Q: What does rev-vdW-DF2 give for CH on O-precovered Ir(111) (5.8 O/nm²) (1.03 nm² cell)?
A: The net charge of the adsorbed species by Bader analysis is -0.28 e, the work-function difference between the surface with and without the adsorbate is -0.23 eV and the maximum harmonic vibrational wavenumber of the adsorbate is 3011 cm⁻¹.

Q: What does HSE06 ΔSCF on r²SCAN geometries give for P replacing C adjacent to a H interstitial in 4H-CSi (4H polytype, charge 0, on the C site with 4 Si at 1.89 Å, atom: P with 4 Si at 2.14 to 2.23 Å, part of the defect) (remark: such values missed their lab check, which had only other elements)?
A: The P 2p binding energy minus that of phosphorus substituting for silicon in charge state +1 is -3.82 eV.

Q: What does r²SCAN ΔSCF on r²SCAN+rVV10 geometries give for a C atom (bonded to 3 H and N; one of 6 alike) of intact adsorbed ZrCp(NMe2)3 on bare Ru(0001) (coverage 0.99 per nm²) (remark: its lab check passed, but had no case like this)?
A: The Fermi-referenced C 1s XPS binding energy calibrated to a single measured peak is 285.59 eV.

Q: What does PBEsol + non-self-consistent spin-orbit coupling on rescaled r²SCAN geometries give for a free-standing 0.57 nm diameter [100] nanowire of Ag (Fm-3m) (6 atoms per repeat)?
A: The DOS at E_F is 0.251 states/(eV atom).

Q: What does HSE06 give for Si_In + H near the a-Al2O3/bixbyite-In2O3(001) interface (3.7 Å into the bixbyite In2O3 from interface 1) (remark: one site in one model; not checked against measurements)?
A: The binding energy with respect to free atomic hydrogen (positive if bound) for E_F at the valence band edge of bixbyite-type In2O3 is 5.34 eV, the H binding energy E_b (free-atom reference, positive if bound, E_F at bixbyite In2O3 midgap) is 4.04 eV and the H binding energy E_b (free-atom reference, positive if bound, E_F at the bixbyite In2O3 CBM) is 2.74 eV.

Task: estimate the scalar-relativistic CCSD(T) result for an isolated pair of neutral C and Pd atoms (lowest electronic state found, relative to the separate atoms) (remark: not checked against measurements).
Answer: interatomic potential at 0.45 Å 770.3 eV, interatomic potential at 0.5 Å 574.9 eV, interatomic potential at 0.6 Å 326.2 eV, interatomic potential at 0.7 Å 179.6 eV, interatomic potential at 0.8 Å 98.43 eV and interatomic potential at 0.9 Å 53.92 eV

Task: estimate the r2SCAN result for the Si vacancy on Si-terminated fluorite CoSi2(311) (ideal cut, lowest-energy termination) (remark: not checked against measurements; this ideal face wouldn't be stable in equilibrium).
Answer: E_f,eff (300 °C, stoichiometric bulk reference) 0.42 eV

Q: What does PBEsol give for the band of the O-H stretch of OH bonded to two Hf (one mode per cell) at the reacting site after the step OH* + CF3COOH → O2CCF3* + H2O on OH-covered monoclinic HfO2(-111) (2.3 terminal OH nm⁻², 2.3 bridging OH nm⁻²) (1.3 nm² cell) (remark: the product may have lower forms)?
A: The mean bond length ⟨r⟩ of the stretching bonds is 0.972 Å.

Q: What does LAK on r²SCAN geometries give for an O atom (bonded to 1 In, 1 Ga and 1 Zn; 2.15 Å from the defect) at interstitial H (charge -1; as a hydroxyl; nearest metals In at 2.5 Å, In at 2.7 Å, Zn at 2.8 Å, In at 2.8 Å and In at 3.1 Å) in a-InGaZnO4 at a low density of 5.24 g/cm³ (remark: such values missed their lab check; a learned potential made the glass; metals trap two of the electrons, and in HSE06 such forms are almost never as stable as charge +1; includes a lasting rearrangement of the glass)?
A: The ¹⁷O quadrupole coupling constant (C_Q) is 4.57 MHz.

Task: estimate the RPBE//rev-vdW-DF2 result for an adlayer of atomic Ir on Si-terminated IrSi(011) (axes b < a < c) (1.57 nm² cell) (remark: not checked against measurements; the surface itself rearranges; lies above a mixture of thinner and denser layers in rev-vdW-DF2; may be far too high, as forms that rebuild the surface were set aside).
Answer: mean formation energy per adsorbate under Ir-rich conditions (μ_Ir of the bulk solid) at 10.2 nm⁻² 0.67 eV and mean formation energy per adsorbate under Ir-rich conditions (μ_Ir of the bulk solid) at 12.7 nm⁻² 0.59 eV

Q: What does r²SCAN ΔSCF on r²SCAN+rVV10 geometries give for a surface O atom (bonded to H and Al, and to Ta of the adsorbate; 0.6 Å below the adsorbate-free surface's top heavy atom) beside reacted Ta(NMe2)5 (turned into C10H31N5Ta (with H from the slab, on O)) on Al2O3 (amorphous, 7.2 surface OH per nm²) (coverage 0.45 per nm²) (remark: its lab check passed, but had no case like this; one small patch, and a learned potential made the glass; the surface is metastable, as it has a lower form; other products may be lower)?
A: The O 1s core-electron binding energy (CEBE) from the adsorbate-free substrate's vacuum level on a scale anchored to one measured line is 536.82 eV, the binding energy offset of the oxygen 1s photoemission peak from the substrate's own peak is 0.78 eV, the initial-state contribution to the substrate-referenced oxygen 1s binding-energy shift is 0.62 eV and the core-hole screening contribution to the O 1s BE shift relative to the substrate signal is 0.16 eV.

Q: What does LAK give for Al_Ti in the TiN(001)–m-ZrO2(010)–TiN(001) capacitor stack with 5.5 surplus O per nm² (1.0 Å from the electrode's outer plane at interface 1, at a site bonded to 5 N + 1 O, 9.2×10¹³ per cm²) (remark: one site in one model; the defect moves or rebonds away from this site; not checked against measurements)?
A: The formation energy with E_F pinned to the electrode's Fermi level, against fcc Al and hcp Ti is 1.50 eV.

Task: estimate the PBEsol (partly with r²SCAN force constants) + T-matrix and Boltzmann transport result for Rh on a lattice site in Ge (charge -1, no free-carrier scattering, 1e20 defects/cm³) (remark: the same calculation in r2SCAN missed its lab check on dopants that give free carriers; rough, as its electronic state depends on the k-points; the host's gap nearly or wholly closes in this functional; the force constants are rough; sensitive to a small gap between the defect's levels).
Answer: κ_L (300 K, boundary MFP 20 nm) 5.47 W/m-K, κ_L (300 K, boundary MFP 100 nm) 9.46 W/m-K and κ_L (300 K, boundary MFP 1000 nm) 12.8 W/m-K

Task: estimate the r²SCAN+rVV10//rev-vdW-DF2 result for the reaction Ti(C6H6)2(g) + 3/2 [Al(N(CH3)2)3]2(g) → Al3Ti(s) + 2 C6H6(g) + 9 CH3NCH2(g) + 9/2 H2(g) (remark: this method missed its lab check, putting depositions too far uphill).
Answer: electronic energy change of the reaction, ΔE 15.88 eV, reaction free energy at 200 °C with each gas at 1 bar 4.61 eV, reaction free energy at 300 °C with each gas at 1 bar 2.61 eV and reaction free energy at 400 °C with each gas at 1 bar 0.61 eV

Q: What does r2SCAN give for P_i at the Σ3(111)[1-10] STGB in bcc W (one P atom per 0.17 nm² of boundary, pulled along its normal at 0 K with the lateral lattice held, 30-site bicrystal 4.5 Å across at its narrowest with boundaries 14 Å apart, strain counted from the clean bicrystal's length, tension positive) (remark: not fully relaxed)?
A: The normal component of stress at 13.5% extension is 14.3 GPa and the normal component of stress at 15% extension is 13.4 GPa.

Task: estimate the PBEsol ΔSCF on r²SCAN+rVV10 geometries result for an O atom (in CO; bonded to C) of reacted CoCp(CO)2 (split into C5H5Co (on Si and Ti), CO (on Ti) and CO (on Si and Ti)) on bare C54-TiSi2(001) (coverage 0.64 per nm²) (remark: its lab check passed, but had no case like this; the thin slab distorts; the surface is metastable, as it has a lower form; other products may be lower).
Answer: Fermi-referenced O 1s XPS binding energy calibrated to a single measured peak 532.23 eV